DFT results

An O atom (bonded to 1 In, 1 Ga and 2 Zn; 2.48 Å from the defect) at an O vacancy holding one H (charge +1; as H on metal; the missing O was bonded to 1 Ga and 3 Zn; nearest metals Zn at 2.0 Å, Zn at 2.2 Å, Ga at 2.3 Å, Zn at 2.7 Å and Zn at 3.3 Å) in non-crystalline In–Ga–Zn oxide with [In]:[Ga]:[Zn] = 2:1:2 was studied in DFT-r2SCAN (remark: not checked against measurements; a learned potential made the glass; without the cell's charged background, about 0.2 eV higher per unit of positive charge; with the core hole its sign may differ), where its initial-state O 1s binding-energy shift (relative to its element's mean in the defect-free film) equals -0.04 eV and its initial-state O 1s binding-energy shift (relative to the same atom without the defect) equals 0.45 eV.
Within HISS, substitutional gold on the gallium site in beta-Ga2O3 (on the Ga site with 6 O neighbours at a mean 2.00 Å, net spin 1 μB at charge -1 and 0 μB at charge -2) (remark: it has rearranged away from the named sites; one vibration describes it poorly; the host also self-traps holes; such values missed their lab check) is found to have an emission width at 0 K (hole capture at charge -2) of 0.41 eV.
near-interface V_O for SiO2 on the polar c-plane faces of 4H-SiC (3.5 Å into the amorphous SiO2 from interface 1, the Si face, (0001), of 4H-SiC against SiO2, total charge 0, reaction: Si-Si + a free H atom → Si• + H-Si, or a bridge of H) was studied in HISS (remark: one path at one site in one model; the start is hardly a minimum; the reactants have a lower arrangement; not checked against measurements), where its energy of the initial state relative to the neutral site alone and a free H atom equals 0.41 eV.
Within PBEsol on r²SCAN geometries, V_Pd migration in Pd2Si (P-62m) (self-diffusion, rich limits set by the pure elements or spontaneous vacancies, ignoring other compounds) (remark: the same calculation in r2SCAN missed its lab check; diffusion in real samples may be far faster) is found to have an activation energy of diffusion with equilibrium vacancies (Pd-rich) of 2.86 eV and an activation energy of diffusion with equilibrium vacancies (Si-rich) of 1.71 eV.